Simulation summary

compound  symmetry  method  remark  result
InAs/InAlSb (31.25% In) heterostructure, (001) orientation, at the in-plane lattice constant of GaSb  -  HSE06 + SOC  -  electron barrier from the first layer into the second 1.40 eV; hole barrier from the first layer into the second -0.438 eV; calculated first layer's gap 0.263 eV; calculated second layer's gap 1.22 eV
Pnma MoO3(100) on P63mc GaN(11-20)  -  r2SCAN+rVV10  -  work of separation 0.946 J/m²; shortest distance across 1.96 Å; interface dipole 1.02 eV
L21 Co2FeAl(110)/cubic BAs(110), fit 2  -  r2SCAN+rVV10  -  shortest distance across 2.05 Å; interface dipole -0.315 eV
F-43m InP(110) on P63/mmc SrIn2P2(10-10)  -  r2SCAN+rVV10  -  work of separation 0.824 J/m²; shortest distance across 2.55 Å; interface dipole 1.02 eV
monoclinic AlNbO4(20-1) covered by orthorhombic RuB2(001)  -  r2SCAN+rVV10 with HSE06 band edges  this method failed a lab check: a barrier's change between two metals on one substrate  electron barrier 1.96 eV; hole barrier 3.16 eV
Zn0.125Cd0.875Se/Zn0.3125Cd0.1875Mg0.5Se on Zn0.25Cd0.75Se(001)  -  HSE06 + SOC  -  electron barrier from the first layer into the second 0.745 eV; hole barrier from the first layer into the second 0.335 eV; calculated first layer's gap 1.44 eV; calculated second layer's gap 2.52 eV
rock-salt NaI(100)/tetragonal Rb2CaH4(001)  -  r2SCAN+rVV10  -  work of separation 0.313 J/m²; shortest distance across 2.86 Å; interface dipole 1.78 eV
Mo(110)/TiO2-terminated cubic perovskite-type BaTiO3(001)  -  r2SCAN+rVV10 with HSE06 band edges  -  electron barrier 0.0745 eV
LaRu deposited on a-HfO2  -  r2SCAN with HSE06 band edges  a learned potential made the glass; doubtful  hole barrier 4.59 eV
CdSe/Cd0.125Mg0.875Se0.6875Te0.3125 heterostructure, (001) orientation, at the in-plane lattice constant of Zn0.125Cd0.875Se  -  HSE06 + SOC  -  electron barrier from the first layer into the second 1.14 eV; hole barrier from the first layer into the second 0.0644 eV; calculated first layer's gap 1.37 eV; calculated second layer's gap 2.58 eV
rhombohedral CdCl2(0001) covered by orthorhombic NiSi(001)  -  r2SCAN+rVV10 with HSE06 band edges  this method failed a lab check: a barrier's change between two metals on one substrate  electron barrier 0.602 eV; hole barrier 4.26 eV
Hf4 Os3 Zn1  R-3m  DFT (r2SCAN)  -  shear modulus 95 GPa; Young's modulus 246 GPa
rock-salt LiH(100)/rhombohedral LiCoO2(10-14)  -  r2SCAN+rVV10  -  work of separation 2.26 J/m²; shortest distance across 1.62 Å; interface dipole -1.27 eV
fcc Cu(111)/palmierite-type Ba3P2O8(0001)  -  r2SCAN+rVV10  -  shortest distance across 3.19 Å; interface dipole 1.40 eV
rhombohedral ScCl3(0001) covered by α-GaGeTe(0001)  -  r2SCAN+rVV10 with HSE06 band edges  -  valence offset (film less substrate) 4.17 eV; conduction offset (film less substrate) -0.178 eV
WC-type WN  -  DFT (r2SCAN)  -  mass that the first step takes up as Ni 29.7 %